First-principles data

Crystal	Symmetry	Functional	Remark	Net magnetic moment [μB per atom]
hexagonal GdPt<sub>2</sub>Sn	P6<sub>3</sub>/mmc	PBE	-	0.00
monoclinic Cd<sub>2</sub>Lu<sub>15</sub>Na<sub>15</sub>O<sub>32</sub>	C2	HSE06	-	0.00
tetragonal Fe<sub>2</sub>Sb<sub>2</sub>TiZr	P-4m2	r2SCAN+rVV10	the magnetic order is undecided	0.00
V3RuOs2Be2	C2	PBE	-	0.00
N2S3O5	Cm	r2SCAN+D4	-	0.00
tetragonal CrF<sub>6</sub>Hf	I4/mmm	r2SCAN+U	-	0.00
orthorhombic MnO<sub>6</sub>Si<sub>2</sub>Sr	Imm2	r2SCAN+U	-	0.00
Cs2LiGaP2	Ibam	rev-vdW-DF2	-	0.00
LiAgNiF6	P42nm	r2SCANh	-	0.00
monoclinic Ge<sub>4</sub>Ni<sub>2</sub>Y<sub>3</sub>	C2/m	r2SCAN	-	0.00
rhombohedral Li<sub>8</sub>O<sub>6</sub>Sn	R-3	PBE	-	0.00
rhombohedral Mo<sub>6</sub>O<sub>27</sub>Os<sub>2</sub>Rb<sub>2</sub>	R-3	r2SCAN+U	-	0.00